Simulation summary

According to hybrid DFT (HSE06), migration of the Ca interstitial in A-type lanthanum oxide (path: the lowest for long-range travel within one plane, charge +2) (remark: not checked against measurements) has a lowest principal component of the activation elastic dipole tensor, transition state minus the orientation average of the ground state (positive if the crystal expands) of 0.9 eV, a ΔP2 (ΔP1 ≤ ΔP2 ≤ ΔP3), principal values of the saddle-point elastic dipole minus the orientation-averaged ground-state dipole, positive = expansive of 2.8 eV and a maximum eigenvalue of the elastic dipole difference P_saddle − ⟨Pgs⟩, with ⟨ ⟩ the average over orientations (positive = expansive) of 20.7 eV.
At the RPBE level, Ta migration by the vacancy mechanism in alpha-Ti (P63/mmc) (path: the lowest for long-range travel, on Ti's site, paired with a vacancy of Ti) (remark: a rival form or path lies close; the same calculation in PBEsol missed its lab check) shows a lowest principal component of the activation elastic dipole tensor, transition state minus the orientation average of the ground state (positive if the crystal expands) of -5.1 eV, a ΔP2 (ΔP1 ≤ ΔP2 ≤ ΔP3), principal values of the saddle-point elastic dipole minus the orientation-averaged ground-state dipole, positive = expansive of -4.2 eV and a maximum eigenvalue of the elastic dipole difference P_saddle − ⟨Pgs⟩, with ⟨ ⟩ the average over orientations (positive = expansive) of 4.4 eV.
At the DFT (r2SCAN) level, vacancy-assisted diffusion of substitutional Ti on Ta sites in tantalum (Im-3m) (path: the lowest for long-range travel) (remark: a rival form or path lies close; the same calculation in PBEsol missed its lab check) shows a lowest principal component of the activation elastic dipole tensor, transition state minus the orientation average of the ground state (positive if the crystal expands) of -3.3 eV, a ΔP2 (ΔP1 ≤ ΔP2 ≤ ΔP3), principal values of the saddle-point elastic dipole minus the orientation-averaged ground-state dipole, positive = expansive of 0.8 eV and a maximum eigenvalue of the elastic dipole difference P_saddle − ⟨Pgs⟩, with ⟨ ⟩ the average over orientations (positive = expansive) of 1.3 eV.
According to DFT (r2SCAN), migration of the Mo interstitial in zircon-type hafnium silicate (path: the lowest for long-range travel along one line, charge +2) (remark: the supercell may bias an open shell's anisotropy; not checked against measurements) has a lowest principal component of the activation elastic dipole tensor, transition state minus the orientation average of the ground state (positive if the crystal expands) of -3.7 eV, a ΔP2 (ΔP1 ≤ ΔP2 ≤ ΔP3), principal values of the saddle-point elastic dipole minus the orientation-averaged ground-state dipole, positive = expansive of 3.4 eV and a maximum eigenvalue of the elastic dipole difference P_saddle − ⟨Pgs⟩, with ⟨ ⟩ the average over orientations (positive = expansive) of 9.9 eV.
According to DFT-PBEsol, migration of the Be interstitial in theta-alumina (path: the lowest for long-range travel along one line, charge +2) (remark: a rival form or path lies close; not checked against measurements) has a lowest principal component of the activation elastic dipole tensor, transition state minus the orientation average of the ground state (positive if the crystal expands) of -10.8 eV, a ΔP2 (ΔP1 ≤ ΔP2 ≤ ΔP3), principal values of the saddle-point elastic dipole minus the orientation-averaged ground-state dipole, positive = expansive of -2.3 eV and a maximum eigenvalue of the elastic dipole difference P_saddle − ⟨Pgs⟩, with ⟨ ⟩ the average over orientations (positive = expansive) of 13.6 eV.
At the DFT (r2SCAN) level, O migration by the interstitial mechanism in ZnTe (F-43m) (path: the lowest for long-range travel, charge -2) (remark: not checked against measurements) shows a lowest principal component of the activation elastic dipole tensor, transition state minus the orientation average of the ground state (positive if the crystal expands) of -10.8 eV, a ΔP2 (ΔP1 ≤ ΔP2 ≤ ΔP3), principal values of the saddle-point elastic dipole minus the orientation-averaged ground-state dipole, positive = expansive of -6.9 eV and a maximum eigenvalue of the elastic dipole difference P_saddle − ⟨Pgs⟩, with ⟨ ⟩ the average over orientations (positive = expansive) of 5.4 eV.
At the DFT-PBEsol level, vacancy-assisted diffusion of substitutional Zr on Y sites in cubic yttrium oxide (path: the lowest for long-range travel, charge -2) (remark: a rival form or path lies close; not checked against measurements) shows a lowest principal component of the activation elastic dipole tensor, transition state minus the orientation average of the ground state (positive if the crystal expands) of -5.2 eV, a ΔP2 (ΔP1 ≤ ΔP2 ≤ ΔP3), principal values of the saddle-point elastic dipole minus the orientation-averaged ground-state dipole, positive = expansive of 4.9 eV and a maximum eigenvalue of the elastic dipole difference P_saddle − ⟨Pgs⟩, with ⟨ ⟩ the average over orientations (positive = expansive) of 14.9 eV.
At the DFT-PBEsol level, Ag migration by the vacancy mechanism in rock-salt ZrN (Fm-3m) (path: the lowest for long-range travel, on Zr's site, paired with a vacancy of Zr) (remark: a rival form or path lies close; not checked against measurements) shows a lowest principal component of the activation elastic dipole tensor, transition state minus the orientation average of the ground state (positive if the crystal expands) of 1.6 eV, a ΔP2 (ΔP1 ≤ ΔP2 ≤ ΔP3), principal values of the saddle-point elastic dipole minus the orientation-averaged ground-state dipole, positive = expansive of 10.6 eV and a maximum eigenvalue of the elastic dipole difference P_saddle − ⟨Pgs⟩, with ⟨ ⟩ the average over orientations (positive = expansive) of 22.2 eV.
At the hybrid DFT (HSE06) level, vacancy-assisted diffusion of substitutional Ni on Be sites in α-beryllium oxide (path: the lowest for long-range travel within one plane, charge -2) (remark: a rival form or path lies close; the supercell may bias an open shell's anisotropy; not checked against measurements) shows a lowest principal component of the activation elastic dipole tensor, transition state minus the orientation average of the ground state (positive if the crystal expands) of -5.4 eV, a ΔP2 (ΔP1 ≤ ΔP2 ≤ ΔP3), principal values of the saddle-point elastic dipole minus the orientation-averaged ground-state dipole, positive = expansive of -0.6 eV and a maximum eigenvalue of the elastic dipole difference P_saddle − ⟨Pgs⟩, with ⟨ ⟩ the average over orientations (positive = expansive) of 12.3 eV.
According to DFT (r2SCAN), F migration by the vacancy mechanism in MgO (Fm-3m) (path: the lowest for long-range travel, on O's site, paired with a vacancy of O, charge +3) (remark: the pair may not be bound; not checked against measurements) has a lowest principal component of the activation elastic dipole tensor, transition state minus the orientation average of the ground state (positive if the crystal expands) of -1.8 eV, a ΔP2 (ΔP1 ≤ ΔP2 ≤ ΔP3), principal values of the saddle-point elastic dipole minus the orientation-averaged ground-state dipole, positive = expansive of 6.4 eV and a maximum eigenvalue of the elastic dipole difference P_saddle − ⟨Pgs⟩, with ⟨ ⟩ the average over orientations (positive = expansive) of 14.0 eV.
According to DFT (r2SCAN), migration of the Au interstitial in quartz-type germanium dioxide (path: the lowest for long-range travel along one line, charge +1) (remark: a rival form or path lies close; not checked against measurements) has a lowest principal component of the activation elastic dipole tensor, transition state minus the orientation average of the ground state (positive if the crystal expands) of -3.9 eV, a ΔP2 (ΔP1 ≤ ΔP2 ≤ ΔP3), principal values of the saddle-point elastic dipole minus the orientation-averaged ground-state dipole, positive = expansive of 1.4 eV and a maximum eigenvalue of the elastic dipole difference P_saddle − ⟨Pgs⟩, with ⟨ ⟩ the average over orientations (positive = expansive) of 5.1 eV.
According to RPBE, vacancy-assisted diffusion of substitutional Au on Al sites in aluminum (path: the lowest for long-range travel) (remark: a rival form or path lies close; the same calculation in PBEsol missed its lab check) has a lowest principal component of the activation elastic dipole tensor, transition state minus the orientation average of the ground state (positive if the crystal expands) of 0.0 eV, a ΔP2 (ΔP1 ≤ ΔP2 ≤ ΔP3), principal values of the saddle-point elastic dipole minus the orientation-averaged ground-state dipole, positive = expansive of 1.3 eV and a maximum eigenvalue of the elastic dipole difference P_saddle − ⟨Pgs⟩, with ⟨ ⟩ the average over orientations (positive = expansive) of 4.3 eV.
At the DFT (r2SCAN) level, vacancy-assisted diffusion of substitutional As on Si sites in 3C-silicon carbide (path: the lowest for long-range travel, charge 0) (remark: a rival form or path lies close; not checked against measurements) shows a lowest principal component of the activation elastic dipole tensor, transition state minus the orientation average of the ground state (positive if the crystal expands) of 0.9 eV, a ΔP2 (ΔP1 ≤ ΔP2 ≤ ΔP3), principal values of the saddle-point elastic dipole minus the orientation-averaged ground-state dipole, positive = expansive of 16.4 eV and a maximum eigenvalue of the elastic dipole difference P_saddle − ⟨Pgs⟩, with ⟨ ⟩ the average over orientations (positive = expansive) of 23.9 eV.
At the DFT-PBEsol level, migration of the W interstitial in disilicon dinitride oxide (Cmc2₁) (path: the lowest for long-range travel along one line, charge +2) (remark: a change of spin could lower the barrier; the supercell may bias an open shell's anisotropy; not checked against measurements) shows a lowest principal component of the activation elastic dipole tensor, transition state minus the orientation average of the ground state (positive if the crystal expands) of -0.1 eV, a ΔP2 (ΔP1 ≤ ΔP2 ≤ ΔP3), principal values of the saddle-point elastic dipole minus the orientation-averaged ground-state dipole, positive = expansive of 4.6 eV and a maximum eigenvalue of the elastic dipole difference P_saddle − ⟨Pgs⟩, with ⟨ ⟩ the average over orientations (positive = expansive) of 10.7 eV.
According to DFT-PBEsol, migration of the Co interstitial in cubic zinc sulfide (path: the lowest for long-range travel, charge +1) (remark: not checked against measurements) has a lowest principal component of the activation elastic dipole tensor, transition state minus the orientation average of the ground state (positive if the crystal expands) of 2.5 eV, a ΔP2 (ΔP1 ≤ ΔP2 ≤ ΔP3), principal values of the saddle-point elastic dipole minus the orientation-averaged ground-state dipole, positive = expansive of 3.4 eV and a maximum eigenvalue of the elastic dipole difference P_saddle − ⟨Pgs⟩, with ⟨ ⟩ the average over orientations (positive = expansive) of 3.9 eV.
According to DFT-PBEsol, migration of the Ag interstitial in boron nitride (F-43m) (path: the lowest for long-range travel, charge +1) (remark: not checked against measurements) has a lowest principal component of the activation elastic dipole tensor, transition state minus the orientation average of the ground state (positive if the crystal expands) of -22.4 eV, a ΔP2 (ΔP1 ≤ ΔP2 ≤ ΔP3), principal values of the saddle-point elastic dipole minus the orientation-averaged ground-state dipole, positive = expansive of 7.3 eV and a maximum eigenvalue of the elastic dipole difference P_saddle − ⟨Pgs⟩, with ⟨ ⟩ the average over orientations (positive = expansive) of 36.3 eV.